First-principles data

Calculations on B on Si's site next to Ge on Si's site in diamond cubic Si (Fd-3m) (charge -1, C3v symmetry) with HSE06 at r²SCAN's lattice yield a mean distance from B to 3 Si neighbours (for the defect's B, 64-site cell, one k-point) of 2.081 Å.